{"formula": "Cu adatom at a close-packed Mo(110) step", "xc": "r²SCAN+rVV10", "remark": "the slab's magnetism may be an artefact", "energy change on moving from the terrace to the foot of the step [eV]": -0.609}
{"formula": "one adsorbed Ir atom at an A-type step (square microfacet) of Ir(111) with an alternating Ir–W step edge", "xc": "r²SCAN+rVV10", "remark": "the added element's arrangement is assumed", "energy change on moving from the terrace to the foot of the step [eV]": -1.951}
{"formula": "single Cu adatom at a B step (with a triangular microfacet) of fcc Co(111)", "xc": "r²SCAN+rVV10", "energy change on moving from the terrace to the foot of the step [eV]": -0.515}
{"formula": "one adsorbed Rh atom at an A-type step (square microfacet) of Rh(111) with an alternating Rh–Si step edge", "xc": "r²SCAN+rVV10", "remark": "the adatom is metastable, as it's lower once it enters or rearranges the surface; the slab's magnetism may be an artefact; the added element's arrangement is assumed", "energy change on moving from the terrace to the foot of the step [eV]": -1.363}
{"formula": "a single W adatom at a close-packed step of W(110)", "xc": "RPBE", "energy change on moving from the terrace to the foot of the step [eV]": -0.431}
{"formula": "a single Ag adatom at an A step (with a square microfacet) of Ag(111)", "xc": "PBEsol", "energy change on moving from the terrace to the foot of the step [eV]": -0.536}
{"formula": "one adsorbed Cu atom at an A-type step (square microfacet) of Cu(111) with an alternating Cu–Ni step edge", "xc": "r²SCAN+rVV10", "remark": "the added element's arrangement is assumed", "energy change on moving from the terrace to the foot of the step [eV]": -0.766}
{"formula": "a single Cu adatom at an A step (with a square microfacet) of Pt(111)", "xc": "RPBE", "energy change on moving from the terrace to the foot of the step [eV]": -0.646}
{"formula": "a single Ni adatom at an A step (with a square microfacet) of Ru(0001)", "xc": "PBEsol", "energy change on moving from the terrace to the foot of the step [eV]": -0.974}
{"formula": "a single Mo adatom at a B step (with a triangular microfacet) of Al(111)", "xc": "PBEsol", "remark": "the adatom is metastable, as it's lower once it enters or rearranges the surface; functionals disagree on its spin", "energy change on moving from the terrace to the foot of the step [eV]": -1.570}
{"formula": "Rh adatom at a close-packed Ta(110) step", "xc": "PBEsol", "energy change on moving from the terrace to the foot of the step [eV]": -0.639}